## C18H4Cl4As4S4 in No. 2, pressure: 1 GPa
rVV10 results
lowest zone-center optical phonon frequency (negative if imaginary): 38.84 cm^-1

## TaPdNi2 in No. 123
PET-OMat-S (machine-learned potential) results
remark: without LO-TO splitting
maximum zone-center phonon frequency (no LO-TO splitting): 231 cm^-1

## InAl5As3Bi3 in No. 156
MACE-MPA-0 (machine-learned potential) results
remark: without LO-TO splitting
maximum zone-center phonon frequency (no LO-TO splitting): 331 cm^-1

## ScAg4Sn in F-43m
r²SCAN-L results
formation energy from the elements: -0.03 eV atom⁻¹